Simulation summary

Rb₃LaSb₂O₈ in No. 164 by DFT (r2SCAN) -> electron effective mass in the ab plane 0.60 m_0, me*[001] 0.51 m_0
Ga5Al6 in C2/m by DFT (r2SCAN) -> shortest Ga–Al bond length 2.70 Å
RbI₂Br in No. 62 by r2SCAN+rVV10 -> formation energy from the elements -1.0 eV/atom
V₄PdPt₅ in No. 123 by DFT (r2SCAN) -> mean Bader charge on vanadium atoms 1.15 e, mean Bader charge on palladium atoms 0.03 e, mean Bader charge on platinum atoms -0.93 e
Cd2SiAs4 in Pnma by r2SCAN shifted to the HSE06 gap -> RI at 589 nm (along a) 3.94, b-axis refractive index at 589 nm 3.78, n (E ∥ c, λ = 589 nm) 4.41
caesium gadolinium sulfate (CsGd(SO₄)₂) in No. 147 by r2SCAN with spin–orbit coupling -> spin magnetization 0.37 T
V₂O₂(CN₂) in No. 164 by DFT (r2SCAN) -> electron effective mass in the ab plane 2.7 m_0, me*[001] 4.9 m_0
La₅Sn₃Se in No. 193 by DFT (r2SCAN) -> number of 5p electrons per tin atom in filled states 3.0, normalized first moment of the occupied Sn 5p projected density of states about EF -1.47 eV, number of 4p electrons per selenium atom in filled states 4.4, normalized first moment of the occupied Se 4p projected density of states about EF -4.03 eV
K₃InBi₂ in No. 72 by r2SCAN shifted to the HSE06 gap with spin–orbit coupling -> computed onset energy in excess of the band gap Eg 0.00 eV, photon energy at which the direct absorption coefficient reaches 10 μm⁻¹ 1.10 eV, absorption coefficient at 589 nm from direct transitions 24 per μm, ideal solar conversion efficiency of a 0.5 micron thick PV cell without phonon-assisted absorption 3.5 %
Sr₂Au₄InSi₃ in No. 115 by DFT (r2SCAN) -> number of 5d electrons per gold atom in filled states 9.6, normalized first moment of the occupied Au 5d projected density of states about EF -5.32 eV, number of 5s electrons per indium atom in filled states 1.3, normalized first moment of the occupied In 5s projected density of states about EF -5.80 eV, number of 5p electrons per indium atom in filled states 2.4, normalized first moment of the occupied In 5p projected density of states about EF -3.44 eV
Ca₆Pd₅ in No. 71 by DFT (r2SCAN) -> number of 4d electrons per palladium atom in filled states 9.7, normalized first moment of the occupied Pd 4d projected density of states about EF -2.77 eV
Zn₂PtO₄ in No. 74 by r2SCAN shifted to the HSE06 gap -> computed onset energy in excess of the band gap Eg 1.10 eV, photon energy at which the direct absorption coefficient reaches 10 μm⁻¹ 4.11 eV, absorption coefficient at 589 nm from direct transitions 0.00 per μm, ideal solar conversion efficiency of a 0.5 micron thick PV cell without phonon-assisted absorption 1.2 %
CaMn₂Bi₂ in No. 11 by DFT (r2SCAN) -> m*_DOS (electrons) 1.4 m_0, NC (300 K) 4.3e+19 per cm³, energy offset of the next same-spin conduction band 0.08 eV, valence-band hole effective mass 0.50 m_0, mdh* 1.6 m_0, valence band effective density of states Nv at room temperature 5.1e+19 per cm³
Cs₃InU₃S₈ in No. 166 by r2SCAN+rVV10 -> volume per atom 31 Å³ per atom
Sr4Ti3Nb2O15 in R-3m by hybrid DFT (HSE06) -> computed energy band gap 3.1 eV
YIr₃Si₂ in No. 74 by DFT (r2SCAN) -> L* 75, CIELAB red-green coordinate a* -3, CIE b* -1, C* value in CIELAB color space 4
Li₃Cr₂TiO₆ in No. 2 by r2SCAN+U -> total magnetic moment per atom 0.0 μ_B/atom
Ag₅PSe₆ in No. 12 by DFT (r2SCAN) -> interband ε2 averaged over 800–2500 nm 32
gillespite (BaFeSi₄O₁₀) by r2SCAN+U shifted to the HSE06 gap -> long-wavelength refractive index 1.62, ε_inf 2.61, n(589 nm) 1.63, static electronic birefringence 0.016, optical anisotropy Δn (589 nm) 0.019, Vd 54; vs experimental value: refractive index 1.617 (gillespite, at 589 nm, along c, synthetic), size of the birefringence 0.002 (gillespite, single crystal, at 589 nm)
(TeCl₃)(AsF₆) in No. 14 by r2SCAN+rVV10 -> average atomic basin volume of arsenic from Bader analysis 5.0 Å³, average atomic basin volume of tellurium from Bader analysis 18.0 Å³, average atomic basin volume of chlorine from Bader analysis 30.4 Å³, average atomic basin volume of fluorine from Bader analysis 14.9 Å³
Ga₂TeSe₂ in No. 109 by hybrid DFT (HSE06) -> computed direct band gap 2.67 eV, computed E_gap with SO coupling 2.33 eV, computed smallest direct gap including spin–orbit coupling (SOC) 2.42 eV
Sr₂MnGaS₅ in No. 1 by DFT (r2SCAN) -> shortest Ga–S bond length 2.21 Å, shortest Mn–S bond length 2.34 Å, shortest Sr–S bond length 2.94 Å
Ta₂NbMo in No. 123 by DFT (r2SCAN) -> interband ε2 at 0.5 eV 31, interband ε2 at 0.75 eV 22, interband ε2 at 1 eV 22, interband ε2 at 1.25 eV 16, interband ε2 at 1.5 eV 17, interband ε2 at 2 eV 17
La₂MgPd in No. 123 by DFT (r2SCAN) -> Fermi-level DOS projected onto La 5d orbitals (per eV per La atom) 1.10, Fermi-level DOS projected onto La 4f orbitals (per eV per La atom) 0.11, Fermi-level DOS projected onto Pd 4d orbitals (per eV per Pd atom) 0.19